Calculated properties

## monoclinic Y₆C₂N in C2/m, no. 12, (010)-oriented surface, thickness t = 5.3 Å
PBEsol results
surface energy: 1.51 J/m²

## monoclinic SnTeS₄ in C2/m, no. 12, sheet, layer number N = 1
HSE12 results
ionization potential: 6.39 eV

## triclinic Hf₅Ti₃Ru₂ in P1, no. 1
HSE06 results
density of states within about 0.4 eV of the Fermi level: 0.792 states/eV per atom

## Ba2SrSeO6 in Fm-3m, (110) surface, 8.8 Å film
r2SCAN results
electron affinity: 2.79 eV

## CoCuIn2 in P4/mmm, neutral In-on-Cu antisite, 32-atom cell
r2SCAN results
remark: doubtful: the result may have an error that comes from the set-up or the analysis
mean outward shift of the defect site's first shell of neighbours: 0.059 Å

## tetragonal Co₂PtNi in I4/mmm, no. 139, (100)-oriented surface, thickness t = 7.2 Å
HSE06 results
work function: 4.42 eV

## cubic Cu₃BiO₄ in Pm3̄n, no. 223, neutral Bi monovacancy, calculated in a cell of 32 atoms
HISS results
density of states within about 0.4 eV of the Fermi level: 0.358 states/eV per atom

## trigonal Tl₂ZrF₆ in P3̄m1, no. 164, (101̄0)-oriented surface, thickness t = 10.5 Å
HSE06 results
calculated smallest direct gap: 6.498 eV

## trigonal Ba₆Mg₆AsP₅H₆ in P31m, no. 157
PBEsol results
formation energy: -0.84 eV per atom

## tetragonal USbSe in P4/nmm, no. 129, (100)-oriented surface, thickness t = 4.1 Å
r2SCAN results
net magnetic moment: 1.00 μB per atom

## monoclinic CaScAuSe₃ in P2₁/m, no. 11, Ag-on-Ca substitution, 1 out of 4
HSE06 results
calculated widest gap near the Fermi level: 0.242 eV
calculated gap between filled and empty levels: 0.000 eV

## tetragonal NaBe₄As₃ in P4/mmm, no. 123, neutral As monovacancy (4-fold site), 64-atom cell, chemical potentials of the pure elements
PET-OMat-S (machine-learned potential) results
formation energy: 2.58 eV

## orthorhombic Zr₅Ga₂Sb in Fmmm, no. 69, neutral Zr on the Ga site, 32-atom cell, chemical potentials of the pure elements
r2SCAN+SOC results
remark: doubtful: it includes the strain energy of another functional's geometry
formation energy: 2.13 eV

## BaCuSF, (100) film, thickness ≈ 8 Å
N12-SX results
electron affinity: 1.33 eV

## tetragonal Cs₂TeCl₄Br₂ in I4/mmm, no. 139, (100)-oriented surface, thickness t = 11.3 Å
r2SCAN+SOC results
remark: doubtful: it includes the strain energy of another functional's geometry
surface energy: 0.10 J/m²

## orthorhombic VRh₅ in Amm2, no. 38
HSE06 results
calculated band gap: 0.00 eV

## Mg2La3In in C2/m, Cd substituting for In, 1 in 4
r2SCAN results
density of states within about 0.4 eV of the Fermi level: 0.942 states/eV per atom

## tetragonal PtPd₆Ag in P4/mmm, no. 123, neutral Pt on the Pd site (next to 2 Ag, 8 Pd and 2 Pt), 32-atom cell, chemical potentials of the pure elements
r2SCAN results
formation energy: -0.04 eV

## monoclinic Ta₃W₂Mo in Pm, no. 6, neutral Mo monovacancy, calculated in a cell of 36 atoms
PBEsol results
density of states within about 0.4 eV of the Fermi level: 0.795 states/eV per atom

## tetragonal Y₅Ru₄Ga in P4/mmm, no. 123
PET-OMAD-S (machine-learned potential) results
shear modulus (Hill average): 40.54 GPa
Young's modulus (Hill average): 106.8 GPa
elastic constant C11: 173.8 GPa
elastic constant C12: 65.89 GPa
elastic constant C13: 64.70 GPa
elastic constant C33: 143.6 GPa

## hexagonal TbGa₂ in P6/mmm, no. 191
HSE06 results
density of states within about 0.2 eV of the Fermi level: 0.370 states/eV per atom
spin polarisation near the Fermi level: -16.80 %
largest spin moment on one atom: 6.125 μB

## MgSn2O3 in Pmmn
rVV10 results
hole mass (harmonic mean over directions): 0.804 m_e

## orthorhombic WSnS₄ in Pmmn, no. 59, sheet, 2 layers thick
LDA results
cleavage energy: 0.34 J/m²

## monoclinic Hf₂Nb₃C₅ in C2/m, no. 12, Ti-on-Nb substitution (site 1 of 2), 1 out of 9
r2SCAN+SOC results
density of states within about 0.4 eV of the Fermi level: 0.274 states/eV per atom